Computed values

Ca2MnTeO6 (Fm-3m) by PET-OMat-S (machine-learned potential) (remark: not the ground state) → volume per atom 12.9 Å³ per atom
Zr2S (P63/mmc) by PET-OMAD-S (machine-learned potential) → volume per atom 19.7 Å³ per atom
MgRhN (P42/mmc) by AM05 → volume per atom 13.1 Å³ per atom
Pb2MgSnTe4 (R3m), (11-20) biaxial strain, ε∥ = +2%, ε⊥ = 0 by HSE → calculated Eg^dir 1.153 eV, strain energy Es 6.036 meV atom⁻¹, average in-plane stress (tensile positive) 1.193 GPa